Simulation summary

Q: What does optB88-vdW give for Ba3HfSn2O9 in P-3m1?
A: The theoretical smallest direct gap is 2.657 eV.

Q: What does DFT (PBEsol) give for ordered Cs0.5RbNa1.5P in R-3m (in the unit cell of CsRb2Na3As2)?
A: The theoretical smallest direct gap is 0.313 eV.

Task: estimate the DFT (LDA) result for rock-salt ZnO in Fm-3m (+1.5% uniaxial strain along [001]).
Answer: theoretical smallest direct gap 2.629 eV
Experimentally, unstrained ZnO (P63mc) has a band gap of 3.2 eV (bulk).

Q: What does r2SCAN+D3(BJ) give for zinc-blende aluminium phosphide in F-43m?
A: The theoretical smallest direct gap is 4.006 eV.
Experiment gives AlP (F-43m) a smallest direct gap of 3.6 eV (298 K).

Task: estimate the HSEsol result for ordered Cs0.5Rb1.5Se in P-4m2.
Answer: theoretical smallest direct gap 2.639 eV, hole mass (harmonic mean over directions) 1.959 m_e, shear modulus (Hill average) 6.58 GPa, Young's modulus (Hill average) 17.29 GPa, elastic constant C11 24.10 GPa and elastic constant C12 12.49 GPa

Q: What does HSE12 give for ordered Sc0.5In0.25Al0.25N in R-3m?
A: The theoretical smallest direct gap is 3.757 eV.

Task: estimate the hybrid DFT (HSE06) result for Be2Si2P3As in C2.
Answer: theoretical smallest direct gap 1.816 eV

Q: What does M11 give for Mg5ZnS2Te4 in P3m1?
A: The theoretical smallest direct gap is 6.904 eV.

Q: What does HLE17 give for Rb2PdO2 in Cmc21?
A: The theoretical smallest direct gap is 1.505 eV.

Task: estimate the AM05 result for Ba2ScO3F in P4/nmm.
Answer: theoretical smallest direct gap 3.977 eV

Task: estimate the DFT (r2SCAN) result for Ca4PI5 in C2/m.
Answer: theoretical smallest direct gap 2.537 eV

Q: What does hybrid DFT (HSE06) give for MgZn5O6 in P-3m1 (at a pressure of 3 GPa)?
A: The theoretical smallest direct gap is 3.215 eV.